orthorhombic ScNiGa2 (#63) was studied in r2SCAN, where its unscreened free-electron (Drude) plasma energy equals 4.16 eV, its minimum unscreened plasma energy over polarizations equals 3.51 eV, its lowest-energy plasmon equals 14.87 eV, its localized surface plasmon resonance quality factor −ε_1/ε_2 at 633 nm equals 0.11, its fraction of incident sunlight absorbed by an opaque specimen equals 45 % and its visible light transmittance of a 10 nm film equals 25 %.

Within r2SCAN, orthorhombic CaCu5Ga7 (#44) is found to have an unscreened free-electron (Drude) plasma energy of 5.43 eV, a minimum unscreened plasma energy over polarizations of 5.27 eV, a lowest-energy plasmon of 14.58 eV, a localized surface plasmon resonance quality factor −ε_1/ε_2 at 633 nm of 0.45, a fraction of incident sunlight absorbed by an opaque specimen of 29 % and a visible light transmittance of a 10 nm film of 14 %.

Within r2SCAN, Mg2Pd4Ga3 (C2/m) is found to have an unscreened free-electron (Drude) plasma energy of 5.99 eV, a minimum unscreened plasma energy over polarizations of 5.10 eV, a lowest-energy plasmon of 14.15 eV, a localized surface plasmon resonance quality factor −ε_1/ε_2 at 633 nm of 0.96, a fraction of incident sunlight absorbed by an opaque specimen of 31 % and a visible light transmittance of a 10 nm film of 41 %.

hexagonal Pt2SnSb (#187) was studied in r2SCAN, where its unscreened free-electron (Drude) plasma energy equals 6.29 eV, its minimum unscreened plasma energy over polarizations equals 5.12 eV, its lowest-energy plasmon equals 15.80 eV, its localized surface plasmon resonance quality factor −ε_1/ε_2 at 633 nm equals 0.39, its fraction of incident sunlight absorbed by an opaque specimen equals 34 % and its visible light transmittance of a 10 nm film equals 23 %.

La3B4 (Immm) was studied in r2SCAN, where its unscreened free-electron (Drude) plasma energy equals 4.86 eV, its minimum unscreened plasma energy over polarizations equals 2.31 eV, its lowest-energy plasmon equals 9.94 eV, its localized surface plasmon resonance quality factor −ε_1/ε_2 at 633 nm equals 0.45, its fraction of incident sunlight absorbed by an opaque specimen equals 45 % and its visible light transmittance of a 10 nm film equals 42 %.

Within r2SCAN, orthorhombic Mg5Ni2Ga12 (#65) is found to have an unscreened free-electron (Drude) plasma energy of 4.40 eV, a minimum unscreened plasma energy over polarizations of 4.22 eV, a lowest-energy plasmon of 13.94 eV, a localized surface plasmon resonance quality factor −ε_1/ε_2 at 633 nm of 0.39, a fraction of incident sunlight absorbed by an opaque specimen of 28 % and a visible light transmittance of a 10 nm film of 11 %.

tetragonal RhCu2Zn (#119) was studied in r2SCAN, where its unscreened free-electron (Drude) plasma energy equals 5.82 eV, its minimum unscreened plasma energy over polarizations equals 5.39 eV, its lowest-energy plasmon equals 11.70 eV, its localized surface plasmon resonance quality factor −ε_1/ε_2 at 633 nm equals 0.22, its fraction of incident sunlight absorbed by an opaque specimen equals 38 % and its visible light transmittance of a 10 nm film equals 24 %.

SrAcB12 (Fm-3m) was studied in r2SCAN, where its unscreened free-electron (Drude) plasma energy equals 4.25 eV, its lowest-energy plasmon equals 1.58 eV, its energy width of the transparent range above the plasmon equals 0.72 eV, its fraction of incident sunlight absorbed by an opaque specimen equals 57 %, its visible light transmittance of a 10 nm film equals 82 % and its mean imaginary dielectric constant ε₂ due to interband transitions at wavelengths of 800 to 2500 nm equals 4.3.

Within r2SCAN, tetragonal YbFe2P2 (#139) is found to have an unscreened free-electron (Drude) plasma energy of 3.05 eV, a minimum unscreened plasma energy over polarizations of 2.96 eV, a lowest-energy plasmon of 20.89 eV, a fraction of incident sunlight absorbed by an opaque specimen of 50 %, a visible light transmittance of a 10 nm film of 30 % and a bandwidth of hyperbolic dispersion of 0.00 eV.

Within r2SCAN, monoclinic AgAu6Al2 (#12) is found to have an unscreened free-electron (Drude) plasma energy of 6.25 eV, a minimum unscreened plasma energy over polarizations of 5.73 eV, a localized surface plasmon resonance quality factor −ε_1/ε_2 at 633 nm of 1.4, a fraction of incident sunlight absorbed by an opaque specimen of 22 %, a visible light transmittance of a 10 nm film of 27 % and a bandwidth of hyperbolic dispersion of 0.00 eV.

tetragonal LaPd6In (#123) was studied in r2SCAN, where its unscreened free-electron (Drude) plasma energy equals 3.14 eV, its lowest-energy plasmon equals 9.76 eV, its fraction of incident sunlight absorbed by an opaque specimen equals 44 %, its visible light transmittance of a 10 nm film equals 19 %, its bandwidth of hyperbolic dispersion equals 0.00 eV and its mean imaginary dielectric constant ε₂ due to interband transitions at wavelengths of 800 to 2500 nm equals 30.

hexagonal BaNi2Ga9 (#191) was studied in r2SCAN, where its unscreened free-electron (Drude) plasma energy equals 4.16 eV, its minimum unscreened plasma energy over polarizations equals 4.03 eV, its lowest-energy plasmon equals 13.27 eV, its localized surface plasmon resonance quality factor −ε_1/ε_2 at 633 nm equals 0.37, its fraction of incident sunlight absorbed by an opaque specimen equals 32 % and its visible light transmittance of a 10 nm film equals 14 %.

Within r2SCAN, orthorhombic CaSc5Zn6 (#71) is found to have an unscreened free-electron (Drude) plasma energy of 3.69 eV, a minimum unscreened plasma energy over polarizations of 2.75 eV, a lowest-energy plasmon of 13.06 eV, a fraction of incident sunlight absorbed by an opaque specimen of 47 %, a visible light transmittance of a 10 nm film of 31 % and a bandwidth of hyperbolic dispersion of 0.00 eV.

Within r2SCAN, monoclinic Mg4Zn7 (#12) is found to have an unscreened free-electron (Drude) plasma energy of 3.33 eV, a minimum unscreened plasma energy over polarizations of 3.07 eV, a lowest-energy plasmon of 11.99 eV, a localized surface plasmon resonance quality factor −ε_1/ε_2 at 633 nm of 0.82, a fraction of incident sunlight absorbed by an opaque specimen of 21 % and a visible light transmittance of a 10 nm film of 10 %.

monoclinic W2Rh3Ir3 (#6) was studied in r2SCAN, where its unscreened free-electron (Drude) plasma energy equals 4.53 eV, its minimum unscreened plasma energy over polarizations equals 4.22 eV, its fraction of incident sunlight absorbed by an opaque specimen equals 38 %, its visible light transmittance of a 10 nm film equals 9 %, its bandwidth of hyperbolic dispersion equals 0.00 eV and its mean imaginary dielectric constant ε₂ due to interband transitions at wavelengths of 800 to 2500 nm equals 39.

Within r2SCAN, cubic MgCu4Sb (#216) is found to have an unscreened free-electron (Drude) plasma energy of 5.18 eV, a lowest-energy plasmon of 15.05 eV, a localized surface plasmon resonance quality factor −ε_1/ε_2 at 633 nm of 0.55, a fraction of incident sunlight absorbed by an opaque specimen of 33 %, a visible light transmittance of a 10 nm film of 21 % and a mean imaginary dielectric constant ε₂ due to interband transitions at wavelengths of 800 to 2500 nm of 43.

orthorhombic ScAgGa4 (#71) was studied in r2SCAN, where its unscreened free-electron (Drude) plasma energy equals 5.75 eV, its minimum unscreened plasma energy over polarizations equals 4.78 eV, its lowest-energy plasmon equals 13.79 eV, its localized surface plasmon resonance quality factor −ε_1/ε_2 at 633 nm equals 0.28, its fraction of incident sunlight absorbed by an opaque specimen equals 32 % and its visible light transmittance of a 10 nm film equals 15 %.

Within r2SCAN, hexagonal ordered ScTe0.5Se0.5 (#187) is found to have an unscreened free-electron (Drude) plasma energy of 2.76 eV, a minimum unscreened plasma energy over polarizations of 2.61 eV, a lowest-energy plasmon of 8.12 eV, a localized surface plasmon resonance quality factor −ε_1/ε_2 at 633 nm of 0.13, a fraction of incident sunlight absorbed by an opaque specimen of 57 % and a visible light transmittance of a 10 nm film of 65 %.

Within r2SCAN, monoclinic CuAu2Zn8 (#12) is found to have an unscreened free-electron (Drude) plasma energy of 7.60 eV, a minimum unscreened plasma energy over polarizations of 6.63 eV, a lowest-energy plasmon of 11.92 eV, a localized surface plasmon resonance quality factor −ε_1/ε_2 at 633 nm of 1.3, a fraction of incident sunlight absorbed by an opaque specimen of 22 % and a visible light transmittance of a 10 nm film of 27 %.

tetragonal Au2CuGe (#123) was studied in r2SCAN, where its unscreened free-electron (Drude) plasma energy equals 6.88 eV, its minimum unscreened plasma energy over polarizations equals 6.79 eV, its lowest-energy plasmon equals 11.98 eV, its localized surface plasmon resonance quality factor −ε_1/ε_2 at 633 nm equals 0.50, its fraction of incident sunlight absorbed by an opaque specimen equals 30 % and its visible light transmittance of a 10 nm film equals 20 %.

Within r2SCAN, BaY4Zn5 (P4/mmm) is found to have an unscreened free-electron (Drude) plasma energy of 3.52 eV, a minimum unscreened plasma energy over polarizations of 2.42 eV, a lowest-energy plasmon of 11.71 eV, a fraction of incident sunlight absorbed by an opaque specimen of 45 %, a visible light transmittance of a 10 nm film of 28 % and a bandwidth of hyperbolic dispersion of 0.00 eV.

tetragonal Y3Mg2Ag (#123) was studied in r2SCAN, where its unscreened free-electron (Drude) plasma energy equals 3.46 eV, its minimum unscreened plasma energy over polarizations equals 3.29 eV, its lowest-energy plasmon equals 11.10 eV, its localized surface plasmon resonance quality factor −ε_1/ε_2 at 633 nm equals 0.18, its fraction of incident sunlight absorbed by an opaque specimen equals 44 % and its visible light transmittance of a 10 nm film equals 32 %.

Within r2SCAN, cubic ZrPtZn2 (#216) is found to have an unscreened free-electron (Drude) plasma energy of 2.95 eV, a lowest-energy plasmon of 14.43 eV, a localized surface plasmon resonance quality factor −ε_1/ε_2 at 633 nm of 0.10, a fraction of incident sunlight absorbed by an opaque specimen of 47 %, a visible light transmittance of a 10 nm film of 27 % and a mean imaginary dielectric constant ε₂ due to interband transitions at wavelengths of 800 to 2500 nm of 22.

Within r2SCAN, hexagonal TiCrGe (#189) is found to have an unscreened free-electron (Drude) plasma energy of 3.02 eV, a minimum unscreened plasma energy over polarizations of 1.29 eV, a lowest-energy plasmon of 18.94 eV, a fraction of incident sunlight absorbed by an opaque specimen of 46 %, a visible light transmittance of a 10 nm film of 20 % and a bandwidth of hyperbolic dispersion of 0.21 eV.